r2SCAN+U shifted to the HSE06 gap run on CdCr2SnO6 (R3) finished: refractive index at long wavelengths = 2.13, electronic permittivity = 4.52, refractive index at 589 nm = 2.19, birefringence at long wavelengths = 0.035, birefringence at 589 nm = 0.036, Abbe number = 26
r2SCAN shifted to the HSE06 gap run on trigonal K2PdC2 (P-3m1) finished: refractive index at long wavelengths = 2.20, electronic permittivity = 4.84, refractive index at 589 nm = 2.62, birefringence at long wavelengths = 0.749, birefringence at 589 nm = 1.394, onset of direct absorption at 1 per μm = 2.30 eV
r2SCAN+rVV10 shifted to the HSE06 gap run on cubic Li6SnI8 (Fm-3m) finished: refractive index at long wavelengths = 2.18, electronic permittivity = 4.76, refractive index at 589 nm = 2.30, Abbe number = 13, onset of direct absorption at 1 per μm = 3.42 eV, calculated onset above band gap = 0.35 eV
r2SCAN shifted to the HSE06 gap run on monoclinic Cs2K2Au2O (C2/m) finished: refractive index at long wavelengths = 2.07, electronic permittivity = 4.29, refractive index at 589 nm = 2.41, birefringence at long wavelengths = 0.100, birefringence at 589 nm = 0.207, onset of direct absorption at 1 per μm = 2.16 eV
r2SCAN+rVV10 shifted to the HSE06 gap run on monoclinic C12H13NOS (P2_1) finished: refractive index at long wavelengths = 1.78, electronic permittivity = 3.16, refractive index at 589 nm = 1.82, birefringence at long wavelengths = 0.125, birefringence at 589 nm = 0.148, Abbe number = 22
r2SCAN shifted to the HSE06 gap run on orthorhombic Sn2OClF (Cmme) finished: refractive index at long wavelengths = 2.25, electronic permittivity = 5.07, refractive index at 589 nm = 2.38, birefringence at long wavelengths = 0.032, birefringence at 589 nm = 0.074, onset of direct absorption at 1 per μm = 2.75 eV
r2SCAN+rVV10 shifted to the HSE06 gap run on C7H3NO4Pb (P21/c) finished: refractive index at long wavelengths = 1.87, electronic permittivity = 3.48, refractive index at 589 nm = 1.91, birefringence at long wavelengths = 0.160, birefringence at 589 nm = 0.178, Abbe number = 25
r2SCAN+rVV10 shifted to the HSE06 gap run on monoclinic Rb3KNp2Te6 (C2/m) finished: refractive index at long wavelengths = 2.53, electronic permittivity = 6.38, refractive index at 589 nm = 2.71, birefringence at long wavelengths = 0.342, birefringence at 589 nm = 0.521, onset of direct absorption at 1 per μm = 1.22 eV